Simulation summary

LDA predicts that Cd5S4Te (11-20) (R3m) (8.4 Å thick) has an electron affinity χ of 4.43 eV.
HSE predicts that AuNaSe (11-20) (P63/mmc) (8.8 Å thick) has an electron affinity χ of 2.85 eV.